First-principles data

crystal	system	functional	result
Si(111), with one OH on each top Si atom	recoil ejection of H from the surface, single recoil event of 5.394 eV, H knocked outward at 0° to the surface normal, starting 0.01 Å below the highest atom, 1 H-O bond to the substrate, 1.15 nm² supercell at 0 K	r2SCAN molecular dynamics	local moment μ_H (within atomic spheres, t = 1.76 fs) 0.00 μ_B; local moment μ_H (within atomic spheres, t = 4.14 fs) 0.00 μ_B; local moment μ_H (within atomic spheres, t = 9.08 fs) 0.33 μ_B; local moment μ_H (within atomic spheres, t = 16.5 fs) 0.38 μ_B
H-modified W(110) (4.7 H nm⁻² added to the bare surface)	recoil ejection of H from the surface, individual trajectory of hydrogen recoiling perpendicularly outward from the very top of the slab, initial kinetic energy 3.329 eV, 3 H–W bonds to the surface, 0 K, 0.85 nm² cell	r2SCAN molecular dynamics	local moment μ_H (within atomic spheres, t = 2.19 fs) 0.00 μ_B; local moment μ_H (within atomic spheres, t = 4.75 fs) 0.00 μ_B; local moment μ_H (within atomic spheres, t = 8.2 fs) 0.00 μ_B; local moment μ_H (within atomic spheres, t = 13.24 fs) 0.32 μ_B; local moment μ_H (within atomic spheres, t = 20.04 fs) 0.36 μ_B
H-modified Cu(111) (4.6 H nm⁻² added to the bare surface)	recoil ejection of H from the surface, individual trajectory of hydrogen recoiling perpendicularly outward from the very top of the slab, initial kinetic energy 2.782 eV, 3 H–Cu bonds to the surface, 0 K, 0.66 nm² cell	r2SCAN molecular dynamics	local moment μ_H (within atomic spheres, t = 2.41 fs) 0.00 μ_B; local moment μ_H (within atomic spheres, t = 5.31 fs) 0.00 μ_B; local moment μ_H (within atomic spheres, t = 9.61 fs) 0.28 μ_B; local moment μ_H (within atomic spheres, t = 15.12 fs) 0.34 μ_B